At the vdW-DF3-opt2 level, CuAgSb$_2$Te$_2$S$_2$ in Pmn2$_1$, #31 shows a ρ$_{calc}$ of 5.76 g cm⁻³ and an energy relative to the most stable decomposition products of 62 meV/atom.

At the HSE06 level, BaKr$_2$F$_6$ in C2/m, #12 shows a theoretical band-gap energy of 3.80 eV.

According to HSE06, Tl2RaGeTe4 in P21/c has a theoretical minimum vertical gap between the valence and conduction bands of 1.72 eV.

At the r2SCAN level, BeB$_9$O$_{16}$H$_3$ in P1, #1 shows a formation energy per atom of -2.33 eV atom⁻¹.